Computed values

(100) FeCo2Pt surface (I-4m2, tetragonal), 3.6 Å film by HSE06 hybrid DFT → density of states within about 0.2 eV of the Fermi level 0.243 states/eV per atom, spin polarisation near the Fermi level 1.31 %, largest spin moment on one atom 3.466 μB
FeRh2Co (I-4m2), (100) surface, 5.5 Å film by r2SCAN meta-GGA → density of states within about 0.2 eV of the Fermi level 0.953 states/eV per atom, spin polarisation near the Fermi level -37.52 %, largest spin moment on one atom 3.289 μB
Mg6PtAg2 (P-3m1, trigonal) by r²SCAN+SOC → density of states within about 0.2 eV of the Fermi level 0.278 states/eV per atom
(110) HfZrAg2 surface (P4mm, tetragonal), 12.1 Å film by rev-vdW-DF2 → density of states within about 0.2 eV of the Fermi level 0.713 states/eV per atom
(100) TiAl2 surface (Pmmn, orthorhombic), 6.2 Å film by r2SCAN meta-GGA → density of states within about 0.2 eV of the Fermi level 0.735 states/eV per atom
CaMg2Ir (Cmcm) by v2-sregTM → density of states within about 0.2 eV of the Fermi level 0.430 states/eV per atom
Sr2Pt3Zn6, thin (10-10)-oriented layer, about 13 Å thick (on the ordered crystal's own axes), with Pd for the outermost Pt by DFT (PBEsol) → density of states within about 0.2 eV of the Fermi level 0.427 states/eV per atom
(110) RuCuZn2 surface (Fm-3m, cubic), 8.3 Å film by DFT (PBEsol) (remark: doubtful: the average over energy may be far from the value at the Fermi level itself, and can even change the other way) → density of states within about 0.2 eV of the Fermi level 0.527 states/eV per atom
LuCuSi (P63/mmc, hexagonal) by optB88-vdW → density of states within about 0.2 eV of the Fermi level 0.359 states/eV per atom
(100) TiPtAuCu surface (I-4m2, tetragonal), 5.8 Å film by HSE06 hybrid DFT → density of states within about 0.2 eV of the Fermi level 0.608 states/eV per atom
YRhZn, thin (10-10)-oriented layer, about 12 Å thick (on the ordered crystal's own axes), with Co for the outermost Rh by optB88-vdW → density of states within about 0.2 eV of the Fermi level 0.485 states/eV per atom
LuAu4 (I4/m, tetragonal) by BEEF-vdW → density of states within about 0.2 eV of the Fermi level 0.277 states/eV per atom
NiAu2, thin (001)-oriented layer, about 13 Å thick, with Cu for the outermost Au by DFT-LDA → density of states within about 0.2 eV of the Fermi level 0.927 states/eV per atom, spin polarisation near the Fermi level -33.74 %, largest spin moment on one atom 0.252 μB
(100) Cs2OsCl5Br surface (I4mm, tetragonal), 10.9 Å film by DFT (PBEsol) → density of states within about 0.2 eV of the Fermi level 0.752 states/eV per atom, spin polarisation near the Fermi level -99.98 %, largest spin moment on one atom 1.254 μB
(100) Ag2Cu7 surface (C2/m, monoclinic), 5.2 Å film by r2SCAN meta-GGA → density of states within about 0.2 eV of the Fermi level 0.315 states/eV per atom
(11-20) HfTi3Bi2P2 surface (P3m1, trigonal), 3.7 Å film by HSE06 hybrid DFT → density of states within about 0.2 eV of the Fermi level 0.417 states/eV per atom
PdNi4, (110) film, about 8 Å thick ({210} on the underlying cubic axes), with Fe for the outermost Ni by HSE06 hybrid DFT → density of states within about 0.2 eV of the Fermi level 0.252 states/eV per atom, spin polarisation near the Fermi level -10.57 %, largest spin moment on one atom 3.465 μB
TiV3 (P4/nmm), (001) surface, 12.5 Å film by HSE03 → density of states within about 0.2 eV of the Fermi level 1.322 states/eV per atom
(100) Sr2Pt2In surface (C2/c, monoclinic), 9.9 Å film by HSE06 hybrid DFT → density of states within about 0.2 eV of the Fermi level 0.431 states/eV per atom
(100) InSnBi surface (I4mm, tetragonal), 7.2 Å film by HSEsol (remark: doubtful) → density of states within about 0.2 eV of the Fermi level 0.291 states/eV per atom
(010) Al2B3As3Sb2 surface (Imm2, orthorhombic), 3.7 Å film by HSE06 hybrid DFT (remark: doubtful: the cells may differ in a second way, such as a distortion that only some of them made, so their differences needn't come from the stated change) → density of states within about 0.2 eV of the Fermi level 0.247 states/eV per atom
MnFeB3 (Cmcm, orthorhombic) by HSE06 hybrid DFT → density of states within about 0.2 eV of the Fermi level 0.263 states/eV per atom, spin polarisation near the Fermi level 2.69 %, largest spin moment on one atom 3.033 μB
Mn2Ga5, thin (100)-oriented layer, about 9 Å thick by r2SCAN meta-GGA → density of states within about 0.2 eV of the Fermi level 0.477 states/eV per atom, spin polarisation near the Fermi level -17.59 %, largest spin moment on one atom 3.655 μB
Au3Ag2 (I4/mmm, tetragonal) by rMS-RPBEl (remark: doubtful) → density of states within about 0.2 eV of the Fermi level 0.302 states/eV per atom
1T'-WTe2 (P21/m, monoclinic), free-standing 2D crystal, 3 layers by r²SCAN+rVV10 → density of states within about 0.2 eV of the Fermi level 0.153 states/eV per atom
(10-10) Y6GaSn2 surface (P-62m, hexagonal), 14.2 Å film by HSE06 hybrid DFT → density of states within about 0.2 eV of the Fermi level 0.926 states/eV per atom
Fe5PtPdNi3 (Amm2), (010) surface, 7.2 Å film by HSE06 hybrid DFT → density of states within about 0.2 eV of the Fermi level 0.296 states/eV per atom, spin polarisation near the Fermi level -26.82 %, largest spin moment on one atom 3.410 μB
ZrNb2CrC4 (R3m, rhombohedral) by r2SCAN meta-GGA → density of states within about 0.2 eV of the Fermi level 0.272 states/eV per atom, spin polarisation near the Fermi level 12.38 %, largest spin moment on one atom 2.260 μB
Ir8Cu (I4/mmm, tetragonal) by r2SCAN meta-GGA → density of states within about 0.2 eV of the Fermi level 1.067 states/eV per atom
Hf2ZrNbS8 (Pm, monoclinic), free-standing 2D crystal, 2 layers by rVV10 → density of states within about 0.2 eV of the Fermi level 0.368 states/eV per atom
(010) Ni2Si surface (Pmmn, orthorhombic), 7.5 Å film by DFT (PBEsol) → density of states within about 0.2 eV of the Fermi level 0.660 states/eV per atom
(001) V4W3 surface (I4/mmm, tetragonal), 10.6 Å film by HSE06 hybrid DFT → density of states within about 0.2 eV of the Fermi level 0.760 states/eV per atom